DFT results

amorphous form of InGaZnO$_4$, O atom (bonded to 2 In and 2 Zn at 2.00 to 2.20 Å), undefected host, quenched structure no. 1; HSE06 on r2SCAN geometries (remark: such values missed their lab check; a learned potential made the glass); ¹⁷O C_Q -1.92 MHz
amorphous Al$_2$O$_3$ surface with OH at an areal density of 7.2 nm⁻², surface O atom (bonded to H and 2 Al; donating an H bond to O; 2.5 Å below the adsorbate-free surface's top heavy atom) beside intact adsorbed SiCl2, surface coverage 0.90 nm⁻²; r2SCAN on r2SCAN+rVV10 geometries (remark: one small patch, and a learned potential made the glass; the surface is metastable, as it has a lower form; at best metastable, as a reacted form is lower; a bond of the surface opens); initial-state Bader charge of O (no core hole) -1.61 e; net Bader charge of the core-ionized oxygen atom, core-hole charge included -0.98 e
In-Ga-Zn oxide (amorphous, 2:2:1 metal atomic ratio), Ga atom (bonded to 4 O at 1.82 to 1.88 Å) (the lower in coupling of 2 such), undefected host, quenched structure no. 8; HSE06 on r2SCAN geometries (remark: such values missed their lab check; a learned potential made the glass); ⁷¹Ga C_Q 14.7 MHz
gaseous AlMe2(vinyl)⁻, doublet, anion of: dimethyl(vinyl)aluminium; ωB97X-D3(BJ) (remark: the ion is at best metastable); Hirshfeld charge of the aluminum atom 0.10 e; Hirshfeld partial charge on each Me ligand -0.35 e; Hirshfeld charge on the vinyl group -0.41 e; net Hirshfeld spin population at the Al site 0.73; Hirshfeld spin population of each methyl group bound to the central atom 0.08; net spin population on the vinyl moiety from Hirshfeld partitioning 0.11